Zn$_{2}$HgSeTe$_{2}$ (space group P3m1), -3.6% (0001) biaxial strain, out-of-plane dimension fixed by PET-OMat-S (machine-learned potential) → lowest optical phonon frequency at Γ (imaginary shown as negative) 17.01 cm⁻¹
Pt3NiGeSi3 (space group Pm) by GGA-PBEsol → lowest optical phonon frequency at Γ (imaginary shown as negative) 53.99 cm⁻¹
PbAl$_{2}$ (space group Fm-3m) by PET-OMat-S (machine-learned potential) → lowest optical phonon frequency at Γ (imaginary shown as negative) 129.4 cm⁻¹
layered NbLiO$_{2}$ by GGA-PBE → lowest optical phonon frequency at Γ (imaginary shown as negative) 65.08 cm⁻¹, mean clamped-ion dielectric constant 8.628
GeC (space group P3m1), -4.5% (0001) biaxial strain, out-of-plane dimension fixed by GGA-PBEsol → lowest optical phonon frequency at Γ (imaginary shown as negative) 56.75 cm⁻¹, mean clamped-ion dielectric constant 7.645, n$_{avg}$ (long-wavelength limit, mean over directions) 2.765, extraordinary minus ordinary refractive index 0.140
NbLiSe$_{3}$ (space group P4mm) by MACE-MPA-0 (machine-learned potential) → lowest optical phonon frequency at Γ (imaginary shown as negative) 47.42 cm⁻¹
NdNaS$_{2}$ (space group R-3m), -1% isotropic strain within the (0001) plane by GGA-PBE → lowest optical phonon frequency at Γ (imaginary shown as negative) 110.9 cm⁻¹
quartz (SiO$_{2}$) (space group P3$_{1}$21), at 5 gigapascals by non-SCC DFTB (tight binding) → lowest optical phonon frequency at Γ (imaginary shown as negative) 136.8 cm⁻¹
SnAuTeSe (space group R3m) by PET-OMat-S (machine-learned potential) → lowest optical phonon frequency at Γ (imaginary shown as negative) 64.14 cm⁻¹
ZnGeN$_{2}$ (space group P-6m2) by PET-OMAD-S (machine-learned potential) → lowest optical phonon frequency at Γ (imaginary shown as negative) -244.6 cm⁻¹
Ti$_{2}$BiNaO$_{6}$ (space group P4/mmm) by MACE-MPA-0 (machine-learned potential) → lowest optical phonon frequency at Γ (imaginary shown as negative) -174.6 cm⁻¹
CuAu-type BiLi, [100] axis strained uniaxially by +0.8% by GGA-PBEsol (remark: doubtful: the k-mesh, or the interpolation on it, may be too coarse) → lowest optical phonon frequency at Γ (imaginary shown as negative) 180.7 cm⁻¹
SnPdSc (space group F-43m), fixed ThPdSn cell by r2SCAN meta-GGA → lowest optical phonon frequency at Γ (imaginary shown as negative) 88.51 cm⁻¹
B20 CoGe (space group P2$_{1}$3) by GGA-PBEsol → lowest optical phonon frequency at Γ (imaginary shown as negative) 143.0 cm⁻¹
Ag$_{3}$BSe$_{3}$ (space group R-3c) by SevenNet-0 (machine-learned potential) (remark: doubtful: it relaxed to a cell whose proportions differ from the given one's by over 8%) → lowest optical phonon frequency at Γ (imaginary shown as negative) 25.29 cm⁻¹
Be$_{2}$SbTaAs$_{4}$ (space group Pmm2) by MACE-MPA-0 (machine-learned potential) → lowest optical phonon frequency at Γ (imaginary shown as negative) 49.48 cm⁻¹